First-principles data

compound & symmetry & system & functional & remark & result \\
\hline
Zn4Te3Se & P-43m & - & r2SCAN+D3(BJ)-ATM & - & direction-averaged hole mass m_h (harmonic mean) 0.236 mₑ; E_mix (ref. ZnTe and ZnSe, both F4̄3m) 17.85 meV atom⁻¹ \\
ordered Sc₀.₂₅In₀.₅Al₀.₂₅N & R3m & - & DFT (PBEsol) & - & c33 412.8 GPa; c44 108.3 GPa; Poisson's ratio from the Hill-averaged bulk and shear moduli 0.257; longitudinal acoustic velocity (polycrystalline average) 7.367 km/s; polycrystalline shear wave velocity 4.215 km/s; Debye temperature (elastic) 624.7 K \\
ordered Mg₀.₂₅Cd₀.₂₅Zn₀.₅O & Pmm2 & - & DFT (r2SCAN) & doubtful & direction-averaged hole mass m_h (harmonic mean) 0.747 mₑ \\
Ga₃In₂N₃As₂ & R3m & - & MACE-MPA-0 (machine-learned potential) & - & lowest ω_opt(Γ) (< 0 if imaginary) 27.12 cm-1 \\
Ga₃AlSiO₈ & Cm & - & r2SCAN+D3(BJ)-ATM & doubtful: it includes the strain energy of another functional's geometry & enthalpy of formation -2.51 eV/atom \\
ordered In₀.₂Al₀.₈P₀.₈Sb₀.₂ & R3m & - & DFT (LDA) & - & lowest ω_opt(Γ) (< 0 if imaginary) 40.96 cm-1 \\
AuCuZn4 & C2/m & - & DFT (r2SCAN) & - & a-axis length 4.608 Å; b 8.289 Å; unit-cell edge length c 4.577 Å; density ρ 10.29 g/cm3; average nearest-neighbor distance 2.657 Å; angle β between the conventional lattice vectors a and c 105.4 degrees \\
CuAuLa₂ & P4/mmm & - & GAM & - & density of states within about 0.2 eV of the Fermi energy 1.262 states/eV per atom; Fermi-surface average of v_F 2.955 10⁵ m/s \\
PdBaO₃ & P6₃/mmc & - & LAK & doubtful & direction-averaged hole mass m_h (harmonic mean) 2.823 mₑ \\
Al₆Cu₂NiCoIr₂ & I4mm & - & DFT (r2SCAN) & - & density ρ 8.669 g/cm3; average nearest-neighbor distance 2.518 Å; a-axis length 4.135 Å; unit-cell edge length c 17.72 Å; mean interatomic distance between cobalt and its 8 nearest neighbouring atoms 2.482 Å; mean interatomic distance between nickel and its 8 nearest neighbouring atoms 2.482 Å \\
ordered In₀.₇₅Ga₀.₂₅As₀.₂₅P₀.₂₅Sb₀.₅ & Cm & -1.5% biaxial strain in the (001) plane & BEEF-vdW & - & E_strained − E_unstrained 3.542 meV atom⁻¹; average in-plane normal stress (+ tensile, − compressive) -1.207 GPa \\
Ir₃Co & P4/mmm & - & DFT (r2SCAN) & - & V/N 13.5 Å³/atom \\
CoFeMn₂Ba₂P₄ & C222 & - & DFT (PBEsol) & - & lowest ω_opt(Γ) (< 0 if imaginary) 91.79 cm-1 \\
Ir₅TiP & P4/mmm & on the lattice of TiPt5P & hybrid DFT (HSE06) & - & calculated VBM–CBM gap 0.00 eV \\
Rh2O3(II)-type Ga₂O₃ & - & +1% biaxial strain in the (010) plane, other dimensions held & hybrid DFT (HSE06) & - & lowest ω_opt(Γ) (< 0 if imaginary) 132.4 cm-1 \\
BiPb₂Cd₂As₃ & C2 & - & PET-MAD-S 1.6 (machine-learned potential) & - & enthalpy of formation -0.01 eV/atom \\